DFT results

| Crystal | System | Theory | Remark | Result |
|---|---|---|---|---|
| bilayer of ZrSSe (Se-Zr-S from the bottom) on ZrSe₂ in AbC BaC stacking | stacking order: bottom → top, anions: uppercase, in-plane lattices: strained to match | optB86b-vdW | not checked against measurements | calculated energy band gap 0.30 eV |
| monoclinic (P21/c) HfO2 with Er on 6.25% of the cation sites and compensating vacancies on 1.56% of the O sites | clamped to the polar phase's (111) plane at 0% biaxial strain, in its own lowest orientation, one quasi-random Hf30Er2O63 cell | HSE06 on r²SCAN+rVV10 geometries | not checked against measurements; the monoclinic phase is strongly distorted; 4f levels left out | calculated energy band gap (counting any defect levels) 5.52 eV |
| α-In₂Se₃-type monolayer of Ga₂SSe₂ (Se-Ga-S-Ga-Se from the bottom) | relaxation started from the polar configuration with the tetrahedral metal site below the octahedral one | DFT (PBEsol) | not checked against measurements | calculated energy band gap 1.39 eV |
| bilayer of GaSe-type Ga2SSe (S-Ga-Ga-Se from the bottom) on H-MoTe2 in AbA CaaC stacking | stacking order: bottom → top, anions: uppercase, in-plane lattices: strained to match | HSE06 on r²SCAN+rVV10 geometries | not checked against measurements | calculated energy band gap 1.33 eV |
| monoclinic P21/c HfO₂ with 6.25% cation-site Ba doping and 3.12% of O sites vacant for charge compensation | epitaxially strained to the (111) plane of the polar phase at +2% biaxial strain, in its own lowest-energy orientation, single Hf₃₀Ba₂O₆₂ SQS | HSE06 on r²SCAN+rVV10 geometries | not checked against measurements; the monoclinic phase is strongly distorted | calculated energy band gap (counting any defect levels) 5.56 eV |
| polar orthorhombic (Pca21) HfO2 with Mg on 3.12% of the cation sites and Mo on 3.12% of the cation sites | stress-free, one quasi-random Hf30MgMoO64 cell, uniform polarization reversal with the polar and spacer layers swapping roles | HSE06 on r²SCAN+rVV10 geometries | another path to the same state is lower | calculated energy band gap (at the transition state) 3.53 eV |
| a (110) superlattice of perovskite BaTiO3 and BaZrO3 | 1 and 1 cation planes in turn, stress-free, space group P4mm | HSE06 on r²SCAN+rVV10 geometries | not checked against measurements | calculated energy band gap 3.97 eV |
| tetragonal (P42/nmc) Hf0.5Zr0.5O2 with Al on 6.25% of the cation sites and Cl on 3.12% of the anion sites | stress-free, one quasi-random Hf15Zr15Al2O62Cl2 cell | DFT (PBEsol) | not checked against measurements | calculated energy band gap (counting any defect levels) 4.08 eV |
| polar orthorhombic (Pca21) ZrO₂ with Y on 6.25% of the cation sites and H on 3.12% of the anion sites | unstressed, disorder represented by a single Zr₃₀Y₂O₆₂H₂ quasirandom cell | HSE06 on r²SCAN+rVV10 geometries | not checked against measurements | calculated energy band gap (counting any defect levels) 5.45 eV |
| a bilayer of HfSSe (Se-Hf-S from the bottom) on ZrS2 in AbC BcA stacking | sites lettered from the bottom, anions in capitals, strained to a common lattice | HSE06 on r²SCAN+rVV10 geometries | not checked against measurements | calculated energy band gap 1.27 eV |
| wurtzite BeO | stress-free, lowest unconstrained path found for polarization reversal in 48 formula units | HSE06 on r²SCAN+rVV10 geometries | - | calculated energy band gap (at the transition state) 9.11 eV |
| tetragonal (P42/nmc) HfO2 with Tb on 6.25% of the cation sites and compensating vacancies on 1.56% of the O sites | stress-free, one quasi-random Hf30Tb2O63 cell | DFT-LDA | not checked against measurements; 4f levels left out | calculated energy band gap (counting any defect levels) 4.28 eV |